First-principles data

Q: What does r2SCAN on r2SCAN+rVV10 geometries give for a free-standing (001) film of 6 cation layers cut from tetragonal (P42/nmc) Hf0.5Zr0.5O2 (indexed on a 3.6 × 3.6 × 5.2 Å cell, Hf and Zr in alternate planes, with 4 H2O taken up on each face per 26 Å² cell) (remark: not checked against measurements; the film left that phase as it relaxed, and what it became depends on the search)?
A: The slab energy in excess of the bulk crystal and free H2O at 0 K, divided by the total area of both surfaces is -1.154 J/m² and the ΔE vs. bulk m-phase (P21/c) and free H2O at 0 K is -194.0 meV per cation.

Q: What does HSE06 on r2SCAN+rVV10 geometries give for a freestanding ZnO thin film with (0001) orientation and 2 cation layers derived from the wurtzite structure (P63mc) (2×2 cell, with 1 × (O²⁻ added on the positive face and O²⁻ taken off on the negative face) per 36 Å² cell, faces named by its polarization as cut) (remark: not checked against measurements; the film left that phase as it relaxed, and what it became depends on the search; the phase may yet survive in DFT)?
A: The surface excess energy per unit area relative to the parent crystal, averaged over both sides is 0.651 J/m², the excess energy over wurtzite bulk (P63mc) is 367.3 meV per cation and the vacuum level difference between the polar faces (positive minus negative) is -0.01 eV.

Task: estimate the one-shot HSE06 on r2SCAN+rVV10 orbitals and geometries result for a free-standing (101) film of 8 cation layers cut from polar orthorhombic (Pca21) HfO2 (polar axis c, with 1 HF taken up on each face per 36 Å² cell) (remark: not checked against measurements; includes the effect of the field from its faces' net charge).
Answer: slab energy in excess of the bulk crystal and free HF at 0 K, divided by the total area of both surfaces 0.654 J/m², ΔE vs. bulk m-phase (P21/c) and free HF at 0 K 257.6 meV per cation and mean HF uptake energy per molecule, relative to the adsorbate-free film (negative if downhill) -2.901 eV

Task: estimate the PBEsol on r2SCAN+rVV10 geometries result for an isolated slab with 4 metal-atom layers built from bulk ferroelectric Pca21 ZrO2 in the (011) orientation (polar axis c, 1×2 cell, with 1 × (O²⁻ added on the positive face and O²⁻ taken off on the negative face) per 76 Å² cell, faces named by its polarization as cut) (remark: not checked against measurements; the film left that phase as it relaxed, and what it became depends on the search).
Answer: surface excess energy per unit area relative to the parent crystal, averaged over both sides 1.310 J/m², energy measured from that of the bulk P21/c monoclinic structure 825.7 meV per cation and vacuum level difference between the polar faces (positive minus negative) 0.66 eV

Q: What does r2SCAN on r2SCAN+rVV10 geometries give for a freestanding GaN thin film with (0001) orientation and 10 cation layers derived from the wurtzite structure (P63mc) (bare) (remark: not checked against measurements; the relaxation didn't fully converge; unsure, as the film's gap is nearly or fully closed in r2SCAN+rVV10; includes the effect of the field from its faces' net charge)?
A: The surface excess energy per unit area relative to the parent crystal, averaged over both sides is 3.357 J/m² and the excess energy over wurtzite bulk (P63mc) is 368.0 meV per cation.

Task: estimate the HSE06 on r2SCAN+rVV10 geometries result for the 2-cation-layer free-standing (-201) slab of C2/m θ-Al2O3 (indexed on a 11.8 × 2.9 × 5.6 Å cell, bare) (remark: not checked against measurements; the film left that phase as it relaxed, and what it became depends on the search).
Answer: surface excess energy per unit area relative to the parent crystal, averaged over both sides 0.881 J/m², energy relative to the bulk α (corundum, R-3c) phase 610.2 meV per cation and size of the vacuum-level shift from one face to the other 1.68 eV